formula & case & method & remark & TS3 free energy vs. free reactants (Si-O bond rupture, 25 °C) [kJ/mol] \\
\hline
rupture of the Si–O bond of SiH2(SiH3)-OH, a molecular model of silicon, by HF in aqueous medium & 3 additional explicit water molecules, 1 M etchant, associative mechanism & DLPNO-CCSD(T)/CBS//B3LYP-D4 plus ωB97M-V/SMD solvation & this method missed its lab check; no saddle was found, so a constrained structure stands in for it & 12.3 \\